Simulation summary

- InGaZnO$_4$ quenched into the amorphous state at 270 K ps⁻¹, Zn atom (bonded to 4 O at 1.87 to 2.12 Å), pristine, quenched model 5: r2SCAN (remark: such values missed their lab check; a learned potential made the glass) zinc-67 quadrupolar coupling C_Q 30.7 MHz, quadrupolar asymmetry 0.73